Computed values

r2SCAN on r2SCAN+rVV10 geometries predicts that a surface O atom (bonded to 3 Hf, and to Al of the adsorbate; 2.9 Å below the adsorbate-free surface's top heavy atom) beside intact adsorbed AlMe2(OiPr) on amorphous HfO2 with 6.7 OH per nm² (coverage 0.84 per nm²) (remark: one small patch, and a learned potential made the glass) has an O Bader charge (ground state) of -1.46 e and a QTAIM charge of O in the presence of the core hole, including the hole's charge of -0.88 e.